Computed values

| formula | symmetry | functional | magnetization M [μ_B/atom] |
|---|---|---|---|
| Lu2CoZrO6 | Fm-3m | HSE06 | 0.09 |